Formula, Space group, System, Functional, Remark, Result
La2CoPtGe4 (lanthanum cobalt platinum germanide), "Amm2, #38", "(110)-oriented surface, film 4.6 angstroms in thickness", PBEsol, -, N(E) within ~0.2 eV of E_F 0.770 states/eV per atom
Eu (europium), "P6_3/mmc, #194", -, PBEsol, doubtful, N(E) within ~0.2 eV of E_F 1.901 states/eV per atom
intermetallic Y3PtPd2In3(10-10) surface, "P-62m, #189", film 19.7 angstroms in thickness, HSE06, doubtful, N(E) within ~0.2 eV of E_F 0.557 states/eV per atom
Mg4IrCu2, R-3m, "(0001) surface, 14.1 Å film", PBEsol, -, N(E) within ~0.2 eV of E_F 0.560 states/eV per atom
TaReSi (tantalum rhenium silicide), "P-62m, #189", "(10-10)-oriented surface, film 17.8 angstroms in thickness", r²SCAN+SOC, -, N(E) within ~0.2 eV of E_F 0.430 states/eV per atom
intermetallic Fe2CoNi3(100) surface, "Cmmm, #65", film 5.2 angstroms in thickness, r²SCAN, doubtful, N(E) within ~0.2 eV of E_F 0.753 states/eV per atom; spin polarization around the Fermi energy -73.67 %
intermetallic TiRh5, "Cmmm, #65", -, r²SCAN+D3(BJ), -, N(E) within ~0.2 eV of E_F 1.005 states/eV per atom
PdAgZn2, Fm-3m, "(110) surface, 6.5 Å film", r²SCAN+D3(BJ), -, N(E) within ~0.2 eV of E_F 0.369 states/eV per atom
intermetallic Y2Au2Bi(100) surface, "P4/mbm, #127", film 3.9 angstroms in thickness, MS-PBEl, -, N(E) within ~0.2 eV of E_F 0.528 states/eV per atom
antiperovskite Cr3NAs(100) surface, -, film 5.3 angstroms in thickness, r²SCAN+rVV10, "doubtful: the cells may be in different spin or electronic states, so their differences needn't come from the stated change", N(E) within ~0.2 eV of E_F 0.251 states/eV per atom; spin polarization around the Fermi energy 98.84 %; maximum site-projected spin moment 2.745 Bohr magnetons
intermetallic CaMgAuAl(001) surface, "C2/m, #12", film 7.6 angstroms in thickness, TASK, -, N(E) within ~0.2 eV of E_F 0.409 states/eV per atom
Pd3AuSn2Sb6 (palladium gold tin antimonide), "R-3, #148", "(0001)-oriented surface, film 11.3 angstroms in thickness", HSE06, -, N(E) within ~0.2 eV of E_F 0.341 states/eV per atom
TiCoNiGa, F-43m, -, r²SCAN, -, N(E) within ~0.2 eV of E_F 0.255 states/eV per atom; mean magnitude of the group velocity on the Fermi surface 3.808 10⁵ m/s; spin polarization around the Fermi energy 55.52 %; maximum site-projected spin moment 1.384 Bohr magnetons
intermetallic Ru3Rh2CoAl6(001) surface, "Immm, #71", film 18.8 angstroms in thickness, r²SCAN, -, N(E) within ~0.2 eV of E_F 0.334 states/eV per atom
Ba6PN2, "C2/m, #12", -, r²SCAN+D3(BJ), -, N(E) within ~0.2 eV of E_F 0.494 states/eV per atom
SrRh2SiGe, P4/nmm, "(110) surface, 4.2 Å film", HSE06, doubtful, N(E) within ~0.2 eV of E_F 0.339 states/eV per atom
intermetallic PdCuSn2(11-20) surface, "P-3m1, #164", film 6.1 angstroms in thickness, HSE06, -, N(E) within ~0.2 eV of E_F 0.334 states/eV per atom
NbPt2, I4/mmm, "(110) surface, 9.6 Å film", r²SCAN+rVV10+SOC, -, N(E) within ~0.2 eV of E_F 0.571 states/eV per atom
Nb4VMn5, P4/mmm, "(110) surface, 6.3 Å film", r²SCAN+rVV10, doubtful, N(E) within ~0.2 eV of E_F 0.699 states/eV per atom; spin polarization around the Fermi energy -12.33 %; maximum site-projected spin moment 3.170 Bohr magnetons
intermetallic ZrRuPdGa(100) surface, "I-4m2, #119", film 4.2 angstroms in thickness, PBEsol, -, N(E) within ~0.2 eV of E_F 0.646 states/eV per atom
Ca2Ni2GaC (calcium nickel gallium carbide), "Immm, #71", "(100)-oriented surface, film 6.0 angstroms in thickness", PBEsol, doubtful, N(E) within ~0.2 eV of E_F 0.531 states/eV per atom
intermetallic VCr2, "Cmcm, #63", -, r²SCAN-L, -, N(E) within ~0.2 eV of E_F 0.547 states/eV per atom
intermetallic In8Sn(001) surface, "I4/mmm, #139", film 10.0 angstroms in thickness, r²SCAN, doubtful, N(E) within ~0.2 eV of E_F 0.399 states/eV per atom
Po, Pm-3m, "(311) surface, 7.0 Å film", LDA, -, N(E) within ~0.2 eV of E_F 0.737 states/eV per atom